Computed values

Experiment gives Bi0.5Na0.5TiO3 (alloy, perovskite, rhombohedral, R3c) a static permittivity of 705 (ceramic, 298 K, at 100 kHz, 95% dense, LCR meter). Calculations on NaBiTi2O6 (NBT) in Pc with r²SCAN yield a static dielectric constant of 71.4.
In experiments on ZnO (P63mc), the band gap is 3.44 eV (0 K, direct). Calculations on wurtzite zinc monoxide with r²SCAN yield a calculated band gap of 1.24 eV.
With r²SCAN, we obtain for ε-titanium(II) hydride a phonon-limited resistivity at 300 K along the best direction in r2SCAN of 21.79 μΩ cm, a ratio of the highest to the lowest resistivity by direction in r2SCAN of 1.09, a phonon-limited resistivity at 77 K by Ziman's formula of 3.21 μΩ cm, a rise of the phonon-limited resistivity with temperature at 300 K in r2SCAN of 0.391 % per K, a Drude lifetime of the electrons at 300 K in r2SCAN of 20.0 fs and a plasma energy in r2SCAN of 3.26 eV.
With optB86b-vdW, we obtain for CaSeO3 (calcium selenite) in P2_1/m a net magnetic moment of 0.00 μB per atom.
Calculations on TcMoTa2 in Fm-3m with PBE yield a density of 13.99 g/cm³, an energy above competing phases of -46 meV/atom, a cohesive energy of 7.71 eV/atom and a states at Fermi level of 0.60 per eV per atom.
With r²SCAN, we obtain for AlScCO in P6_3mc a density of 3.57 g/cm³.
Calculations on Rb2SiTe3 in C2/m with r2SCAN+rVV10 yield a volume of 40.2 Å³ per atom.
Calculations on NiMnAs2 in P-3m1 with PBE yield a calculated band gap of 0.00 eV.
Calculations on ZrCu2Be3 in R3m with r²SCAN yield a formation energy of -0.06 eV per atom.
Calculations on ZrS (zirconium monosulfide) in I4_1md with r²SCAN yield a formation energy of -1.84 eV per atom.
With r²SCAN, we obtain for CaI3SCN in Pmn2_1 a formation energy of -0.61 eV per atom.
Calculations on K3BP2 in C2/c with an independent-particle absorption spectrum (r2SCAN+rVV10, shifted to HSE06's gap) yield an electronic permittivity by independent particles of 4.62, a spread of the onset of absorption between polarisations of 0.39 eV and a calculated height of the onset of absorption above the band gap of 0.43 eV.
Calculations on NaTaB4 in P6/mmm with PBEsol yield a phonon-limited resistivity at 300 K along the best direction of 6.73 μΩ cm, a ratio of the highest to the lowest resistivity by direction of 7.51, a phonon-limited resistivity at 77 K by Ziman's formula of 0.49 μΩ cm, a rise of the phonon-limited resistivity with temperature at 300 K of 0.57 % per K, a Drude lifetime of the electrons at 300 K of 62.8 fs and a plasma energy in PBEsol of 2.87 eV.
Calculations on GePS in Cmcm with r²SCAN yield a static dielectric constant of 9.5.
Calculations on Al3K4Si3O12Cl sodalite (temperature: 300) with Boltzmann equation in r2SCAN yield a mean lattice thermal conductivity in r2SCAN at 300 K of 2.33 W/(m K), a lattice thermal conductivity in its worst direction at 300 K by the Boltzmann equation in r2SCAN of 2.33 W/(m K), a ratio of the best direction's lattice thermal conductivity to the worst's at 300 K by the Boltzmann equation in r2SCAN of 1.00, a mean width of the phonons, as a share of their frequency, at 300 K by the Boltzmann equation in r2SCAN of 2.8 % and a share of the lattice thermal conductivity that is tunnelling between modes at 300 K by the Boltzmann equation in r2SCAN of 24 %.
With r²SCAN, we obtain for γ-magnesium silver antimonide a phonon-limited resistivity at 300 K along the best direction in r2SCAN of 33.03 μΩ cm.
With r2SCAN+rVV10, we obtain for Ca2NiIrN2 in I4/mmm a calculated band gap of 0.00 eV.
With isotropic Eliashberg theory in PBEsol, we obtain for In3Cd in Pm-3m a superconducting temperature by isotropic Eliashberg theory of 2.6 K.
With PBEsol, we obtain for MoCaO3 in Pnma (wavelength: 633, thickness: 10) a least plasma energy over polarisations of 3.68 eV, a ratio of the second-greatest to the greatest of the three principal plasma energies of 0.97, a width of the clear window above the lowest plasmon of 1.24 eV, a reflectance at 633 nm of 77 %, a plasmonic quality −ε1/ε2 at 633 nm of 3.55 and a lightness L* of 67.
With r²SCAN, we obtain for SnZrO4 in Pnc2 an electronic permittivity of 4.42, a lowest optical vibration at Γ of 128 cm⁻¹ and a highest vibration at Γ, with the longitudinal shift of 770 cm⁻¹.
With r2SCAN+rVV10, we obtain for Cs6PdAu4H18 in P4/nmm a formation energy of -0.27 eV per atom.
Calculations on CuSrSF in Cmme with r²SCAN yield an electronic permittivity of 4.75, a lowest optical vibration at Γ of 27 cm⁻¹ and a highest vibration at Γ, with the longitudinal shift of 392 cm⁻¹.
Calculations on ZnKP in P-6m2 with HSE06 yield a calculated band gap of 1.65 eV.
With r²SCAN, we obtain for TeO2 (tellurium(IV) oxide) in Pbcn a net magnetic moment of 0.00 μB per atom.